Al1 Ni1 Sc1 (P-62m, hexagonal) by MACE-MPA-0 (machine-learned potential) -> Voigt–Reuss–Hill shear modulus 37.55 GPa, Hill-averaged Young's modulus 100.1 GPa, elastic modulus C11 151.2 GPa, elastic modulus C12 60.55 GPa, elastic modulus C13 93.42 GPa, elastic modulus C33 105.2 GPa
S1 Zr2 (P-3m1, trigonal) by PET-MAD-S 1.6 (machine-learned potential) -> Voigt–Reuss–Hill shear modulus 58.04 GPa, Hill-averaged Young's modulus 151.9 GPa, elastic modulus C11 211.0 GPa, elastic modulus C12 82.77 GPa, elastic modulus C13 99.24 GPa, elastic modulus C33 204.1 GPa